* HfPdPb in F-43m, no. 216: QSGW calculated smallest direct gap 1.623 eV
* Tl3AsSe3 in R3m, no. 160: HSE06@PBE calculated smallest direct gap 0.745 eV [experimental value: band gap = 1.3 eV]
* Ir3Co in I4/mmm, no. 139, +2% axial strain along [001] at fixed cross-section: DFT-LDA magnetic moment 0.1 μB/atom
* FrMnAs in P4/nmm: DFT (PBEsol) bulk modulus K 7 GPa
* Sm6TaO12 in R-3, no. 148: SevenNet-l3i5 (machine-learned potential) c44 55.19 GPa, Poisson's ratio (Hill) 0.311, longitudinal sound speed in the polycrystalline material 5.274 km s⁻¹, polycrystalline transverse sound velocity 2.762 km s⁻¹, Debye characteristic temperature from elastic data 374.0 K
* C10H18Br2N4S2Sn in P-1, no. 2: HISS (remark: doubtful: the cell's symmetry or starting geometry may have kept it from a lower structure) calculated smallest direct gap 4.935 eV, directionally averaged hole effective mass (harmonic mean) 2.685 m₀
* Ru2NiCuAl2 in P4mm: DFT (r2SCAN) V/N 13 A^3/atom
* L12 TiRh3, strained +5.4% in shear between [110] and [001]: DFT (PBEsol) calculated band gap 0.0 eV [experimental value: unstrained TiRh3 (Pm-3m): band gap = 0 eV (a metal, no gap)]
* La2NiPtO6 in P21/c, no. 14, spin-paired calculation: DFT (PBEsol) energy with respect to the ferromagnetically initialized state 417.0 meV per Ni atom
* La2Pd4GaAl3 in P-4m2, no. 115, uniaxial [001] strain of -1.2%: hybrid DFT (HSE06) DOS near E_F (about ±0.2 eV) 0.456 states/eV per atom, ΔE vs. the undeformed cell 0.582 meV/atom, tension-positive uniaxial stress -1.005 GPa
* BaMgAg2P2O8 in P-3, no. 147: mBJ (remark: doubtful) directionally averaged hole effective mass (harmonic mean) 2.157 m₀
* PtAg15 in P-6m2, no. 187: EAM (force field) V/N 17 A^3/atom
* Hf2SC MAX phase in P63/mmc: DFT (r2SCAN) formation energy from the elements -1.5 eV atom⁻¹
* Pd3Co3Ni in I4mm, no. 107: DFT (PBEsol) V/N 12 A^3/atom
* L10-ordered FeAu: DFT-LDA V/N 14 A^3/atom
* TaO2 in I41/amd, no. 141: DFT (r2SCAN) theoretical density 10.04 g/cm3, avg. NN distance r_NN 2.006 angstrom, lattice parameter a 4.012 angstrom, unit-cell edge length c 8.751 angstrom, minimum pair distance r_min around Ta sites 2.006 angstrom [experimental value: TaO2 (tetragonal, P42/mnm): density = 10 g/cm³ (298 K)]
* Ag3AsS4 in Pmn21, no. 31, strained +2.25% in shear between [100] and [010]: hybrid DFT (HSE06) calculated smallest direct gap 1.715 eV, directionally averaged hole effective mass (harmonic mean) 0.677 m₀, ΔE vs. the undeformed cell 0.479 meV/atom, shear stress 0.298 GPa
* C6H13ClN2 in Cmc21, no. 36, 2 GPa: HSE06+D3(BJ) (remark: without LO-TO splitting) highest optical phonon frequency at Γ 3216 cm-1
* SiGeC2 in P3m1, no. 156, 4 GPa: DFT (r2SCAN) V/N 11 A^3/atom
* NaBaHgBi in F-43m, no. 216: hybrid DFT (HSE06) lattice parameter a 8.153 angstrom, theoretical density 6.984 g/cm3, avg. NN distance r_NN 3.530 angstrom, shortest Ba nearest-neighbour distance 3.530 angstrom, distance from Ba to its farthest first-shell neighbor 3.530 angstrom
* LaAu5 in P6/mmm, no. 191, cell parameters taken from PuAu5: PET-OMat-S (machine-learned potential) Hill-averaged shear modulus G_H 23.19 GPa, aggregate Young's modulus Y (VRH) 65.31 GPa, c11 170.2 GPa, c12 110.6 GPa, c13 85.18 GPa, c33 164.2 GPa
* Ge2TeS3 in C2, no. 5, +1% axial strain along [010] at fixed cross-section: revTPSS (remark: doubtful) directionally averaged hole effective mass (harmonic mean) 0.725 m₀
* Cu2Pt in P-3m1, no. 164: rMS-RPBEl V/N 13 A^3/atom
* LaFeO3 in Imma, no. 74, under biaxial strain of -0.8% in the (001) plane: PBEsol+DMFT calculated band gap 2.6 eV